(011)-oriented O1 Si1 Yb3 surface (Pnma) by r²SCAN+rVV10 => surface formation energy 1.36 J/m^2
(100)-oriented Al2 S4 Sn1 surface (I422) by r²SCAN (remark: perhaps lowered by a distortion) => surface formation energy 0.17 J/m^2
(210)-oriented Ir1 Mg1 Ru1 V1 surface (F-43m) by r²SCAN => surface formation energy 2.74 J/m^2
(100)-oriented P3 Sc4 surface (I4/mmm) by r²SCAN => surface formation energy 0.81 J/m^2
(211)-oriented Ag2 Be1 S4 Si1 surface (I-4) by r²SCAN => surface formation energy 0.54 J/m^2
Ti3N (P63/mmc), (10-13) surface by r²SCAN => surface formation energy 2.18 J/m^2
(100)-oriented Ni4 Si2 Zr1 surface (P4₂/mnm), NSP calculation by r²SCAN => surface formation energy 2.42 J/m^2
(100)-oriented D022 HfGa₃ surface (I4/mmm) by r²SCAN => surface formation energy 1.49 J/m^2